Calculated properties

Compound  System  Theory  Remark  Result
nitrogen atom replacing carbon at the interface between Ti(0001) and the 4H-SiC(0001) substrate  0.76×10¹⁴ per cm²  DFT-r2SCAN  carriers limit the shift; an idealized interface; this method failed its lab check on Si and Ge  change in n-type Schottky barrier height (doped − undoped) -0.08 eV
Ti_Co at the 7-fold CoSi2(001)/Si(001) interface  1.69×10¹⁴ per cm²  DFT-HSE06  another sort of site lies lower; a lone dopant may differ; an idealized interface; the same calculation in r2SCAN failed its lab check  Schottky barrier height for electrons 0.50 eV; valence-band Schottky barrier 0.65 eV
tetragonal CuInSe2(110)/cubic CdS(110)  -  r²SCAN+rVV10  -  interfacial separation energy per unit area 1.10 J/m^2; minimum film–substrate interatomic distance 2.26 Å; potential step due to the interface dipole -0.01 eV
I41/amd Mo2N(001) on F-43m NbFeSb(100)  -  r²SCAN+rVV10  -  shortest distance across the interface 2.59 Å; interfacial dipole shift -0.04 eV
hexagonal Hf2S(0001)/TiSi2(111) (Fddd)  -  r²SCAN+rVV10  -  work of separation (WoS) 3.67 J/m^2; shortest distance across the interface 2.57 Å; ΔΦ (film relative to the substrate) -0.05 eV
trigonal Ag2F(10-10)/cubic SiC2N4(100)  -  r²SCAN+rVV10  -  shortest distance across the interface 1.61 Å
tetragonal CdSnP2(110) on top of tetragonal CuAlTe2(110), lattice match 3  -  DFT-HSE06  this method missed its lab check  VBO (film − the substrate) -0.35 eV; CBO (film − the substrate) -1.26 eV
Sr deposited on AlGaSb2(001)  -  DFT-r2SCAN  -  interface energy E_int -2.48 J/m^2